Calculated properties

compound  space group  method  result
RhCuIn2  P4/mmm  DFT (r2SCAN)  ε2^inter(3 eV) 12; ε2^inter(5 eV) 10
rhombohedral LaSr₄Te₈Y₃  No. 166  r2SCAN+rVV10  ε2^inter(3 eV) 2.7; ε2^inter(5 eV) 8.8
tetragonal AgAu₂BaIn  No. 119  DFT (r2SCAN)  ε2^inter(3 eV) 5.8; ε2^inter(5 eV) 5.2
tetragonal CuNiV₂  No. 123  DFT (r2SCAN)  ε2^inter(0.5 eV) 87; ε2^inter(0.75 eV) 56; ε2^inter(1 eV) 39; ε2^inter(1.25 eV) 35; ε2^inter(1.5 eV) 29; ε2^inter(2 eV) 22
orthorhombic Au₅CuIn₂  No. 55  DFT (r2SCAN)  ε2^inter(3 eV) 7.6; ε2^inter(5 eV) 4.5
HfNbAs  Pnma  DFT (r2SCAN)  ε2^inter(3 eV) 15; ε2^inter(5 eV) 12
hexagonal Al₃Pd₂Sr  No. 191  DFT (r2SCAN)  ε2^inter(3 eV) 8.6; ε2^inter(5 eV) 5.7
tetragonal GaLaNiPRh  No. 129  DFT (r2SCAN)  ε2^inter(0.5 eV) 56; ε2^inter(0.75 eV) 35; ε2^inter(1 eV) 21; ε2^inter(1.25 eV) 14; ε2^inter(1.5 eV) 15; ε2^inter(2 eV) 16
NbRh5Ga4  P4/mmm  DFT (r2SCAN)  ε2^inter(0.5 eV) 37; ε2^inter(0.75 eV) 25; ε2^inter(1 eV) 27; ε2^inter(1.25 eV) 30; ε2^inter(1.5 eV) 28; ε2^inter(2 eV) 19
monoclinic Ag₂Au₈Ga  No. 12  DFT (r2SCAN)  ε2^inter(0.5 eV) 125; ε2^inter(0.75 eV) 72; ε2^inter(1 eV) 36; ε2^inter(1.25 eV) 19; ε2^inter(1.5 eV) 11; ε2^inter(2 eV) 5.8
trigonal GaLa₃Mg₂  No. 164  DFT (r2SCAN)  ε2^inter(0.5 eV) 46; ε2^inter(0.75 eV) 25; ε2^inter(1 eV) 32; ε2^inter(1.25 eV) 34; ε2^inter(1.5 eV) 31; ε2^inter(2 eV) 22
Au3Ga2Sn  Pmma  DFT (r2SCAN)  ε2^inter(0.5 eV) 105; ε2^inter(0.75 eV) 74; ε2^inter(1 eV) 46; ε2^inter(1.25 eV) 37; ε2^inter(1.5 eV) 27; ε2^inter(2 eV) 22